r²SCAN predicts that Ba₂InAl₄Ge₃ (space group P4̄m2, tetragonal) has a number of electrons in occupied 3p states per Al atom of 2.1, an occupied Al 3p band centre relative to EF of -4.14 eV, a number of electrons in occupied 4s states per Ge atom of 1.4, an occupied Ge 4s band centre relative to EF of -8.93 eV, a number of electrons in occupied 4p states per Ge atom of 3.1 and an occupied Ge 4p band centre relative to EF of -3.46 eV. r²SCAN gives CaFe₄P₁₂ (space group Im3̄, cubic) a d ln μ/d ln V of the magnetic moment μ of 4.03 and a bulk modulus of 152 GPa. r²SCAN shifted to the HSE06 gap gives Cs₃B₆H₁₂Se₄Br (space group P6₃mc, hexagonal) a n∞ of 1.82, an optical permittivity ε_opt of 3.30, a real refractive index (589 nm) of 1.85, a static electronic birefringence of 0.007, a birefringence at a wavelength of 589 nm of 0.007 and an Abbe number of 33. r²SCAN gives ErRhIn (space group P-62m) an erbium 5d density of states at the Fermi energy per eV per erbium atom of 0.59, a rhodium 4d density of states at the Fermi energy per eV per rhodium atom of 0.41, an indium 5s density of states at the Fermi energy per eV per indium atom of 0.039 and an indium 5p density of states at the Fermi energy per eV per indium atom of 0.53. r²SCAN+U gives corkite (PbFe₃(PO₄)(SO₄)(OH)₆) a Pugh's ductility index (B/G) of 1.55, a vl of 5.62 km/s, a speed of sound (transverse waves) of 3.31 km/s, an average speed of sound of 3.66 km/s, a ΘD of 507 K and a glass limit of κ_lat of 1.5 W/m-K. r²SCAN+rVV10 gives ordered TiSe₀.₅S₁.₅ (space group Pm, monoclinic) a V/N of 20.0 Å³/atom. r²SCAN gives Ba₂Ag₂Au₄Al (space group I4/mmm, tetragonal) an EFG Vzz (Al) of 0.75 ×10²¹ V/m², a η of the EFG at Al of 0.00, an absolute value of the nuclear quadrupole coupling constant of aluminum of 2.67 MHz and a highest-frequency Al NQR line of 0.800 MHz. r²SCAN+rVV10 predicts that C15H15F3N4O2 (space group P-1) has an effective mass mn* for electrons 3° away from [011] of 1.9 mₑ, an electron effective mass me* at 23° from a of 18 mₑ and an effective mass mn* for electrons 21° away from [11̄1] of 46 mₑ. r²SCAN+rVV10 predicts that InSb₂S₄I (space group C2/m, monoclinic) has a number of electrons in occupied 5s states per In atom of 0.9, an In 5s-band center vs. VBM (occupied states) of -6.75 eV, a number of electrons in occupied 5p states per In atom of 1.6, a number of electrons in occupied 5s states per Sb atom of 1.9, a Sb 5s-band center vs. VBM (occupied states) of -8.28 eV and a number of electrons in occupied 5p states per Sb atom of 2.3. r²SCAN+rVV10 gives C₃H₈N₄O₂ (space group P2₁/c, monoclinic) a number of electrons in occupied 2p states per C atom of 2.7, a C 2p-band center vs. VBM (occupied states) of -4.75 eV, a number of electrons in occupied 1s states per H atom of 0.6, a H 1s-band center vs. VBM (occupied states) of -5.48 eV, a number of electrons in occupied 2p states per O atom of 4.5 and an O 2p-band center vs. VBM (occupied states) of -3.03 eV. r²SCAN gives Ti5Ta2FeCo2 (space group P4/mbm) an EFG Vzz (Co) of 7.50 ×10²¹ V/m², a η of the EFG at Co of 0.13, an absolute value of the nuclear quadrupole coupling constant of cobalt of 76.1 MHz and a highest-frequency Co NQR line of 16.3 MHz. r²SCAN+rVV10 predicts that ThSiTe (space group I4/mmm, tetragonal) has an EFG Vzz (Th) of 10.9 ×10²¹ V/m², a η of the EFG at Th of 0.00, an absolute value of the nuclear quadrupole coupling constant of thorium of 823 MHz, a highest-frequency Th NQR line of 247 MHz, an EFG Vzz (Si) of -8.50 ×10²¹ V/m² and a η of the EFG at Si of 0.67. r²SCAN gives K₂AcReN₄ (space group I4̄, tetragonal) an electron effective mass mn* (density of states) of 0.88 mₑ, a conduction-band effective DOS at 300 K of 2.1e+19 cm⁻³, a ΔE to next CB of 1.10 eV, a hole effective mass of 2.9 mₑ, a valence band DOS mass of 8.3 mₑ and a valence-band effective DOS at 300 K of 6e+20 cm⁻³. r²SCAN predicts that La₂Mg₃Sn₄ (space group Cmce, orthorhombic) has a D(EF) of 0.41 per eV per atom. r²SCAN gives La₈O₅N₃ (space group R3̄m, rhombohedral) a number of electrons in occupied 5d states per La atom of 1.6, an occupied La 5d band centre relative to EF of -3.04 eV, a number of electrons in occupied 4f states per La atom of 0.2, an occupied La 4f band centre relative to EF of -2.94 eV, a number of electrons in occupied 2p states per O atom of 4.8 and an occupied O 2p band centre relative to EF of -5.04 eV. r²SCAN gives Li₂TcO₄ (space group I4̄2d, tetragonal) a saturation magnetization of 0.14 T. r²SCAN gives YCoGa₄ (space group Cmcm, orthorhombic) an interband contribution to ε2 at 0.5 eV of 48, an interband contribution to ε2 at 0.75 eV of 54, an interband contribution to ε2 at 1 eV of 40, an interband contribution to ε2 at 1.25 eV of 34, an interband contribution to ε2 at 1.5 eV of 27 and an interband contribution to ε2 at 2 eV of 24. r²SCAN+U predicts that K₂PbNiF₆ (space group Pmmn, orthorhombic) has an EFG Vzz (K) of 1.49 ×10²¹ V/m², a η of the EFG at K of 0.76, an absolute value of the nuclear quadrupole coupling constant of potassium of 2.18 MHz, a highest-frequency K NQR line of 1.19 MHz, an EFG Vzz (Pb) of -9.14 ×10²¹ V/m² and a η of the EFG at Pb of 0.88. r²SCAN gives CaAg₄Al (space group Cmmm, orthorhombic) a calcium 3d density of states at the Fermi energy per eV per calcium atom of 0.51, a silver 4d density of states at the Fermi energy per eV per silver atom of 0.053 and an aluminum 3p density of states at the Fermi energy per eV per aluminum atom of 0.75. r²SCAN+U predicts that CuMgP4O12 (space group C2/c) has a number of electrons in occupied 3d states per Cu atom of 9.1, a Cu 3d-band center vs. VBM (occupied states) of -3.23 eV, a number of electrons in occupied 3p states per P atom of 1.1, a P 3p-band center vs. VBM (occupied states) of -6.25 eV, a number of electrons in occupied 2p states per O atom of 5.1 and an O 2p-band center vs. VBM (occupied states) of -3.41 eV. r²SCAN+rVV10 predicts that Cs₂Pd₂RhS₄ (space group Fmmm, orthorhombic) has a number of electrons in occupied 5p states per Cs atom of 6.0, a Cs 5p-band center vs. VBM (occupied states) of -9.10 eV, a number of electrons in occupied 4d states per Pd atom of 8.9, a Pd 4d-band center vs. VBM (occupied states) of -3.34 eV, a number of electrons in occupied 4d states per Rh atom of 8.0 and a Rh 4d-band center vs. VBM (occupied states) of -2.60 eV. r²SCAN+U+rVV10 gives MnH₂F₆ (space group C2/c, monoclinic) a b-axis hole effective mass of 11 mₑ, a hole effective mass along the a axis of 11 mₑ and a mh* (⊥ ab plane) of 17 mₑ. r²SCAN+U gives Y₂NiF₈ (space group C2/m, monoclinic) a shear modulus of 40.8 GPa, an E of 107 GPa, a ν of 0.32, a density ρ of 4.51 g/cm3, a bulk modulus of 95.5 GPa and a universal elastic anisotropy (AU) of 3.7. r²SCAN predicts that Sr₃Ga₂Si₂ (space group Immm, orthorhombic) has a real part of the relative permittivity at 633 nm of 11 and an optical dielectric constant (imaginary part, 633 nm) of 13.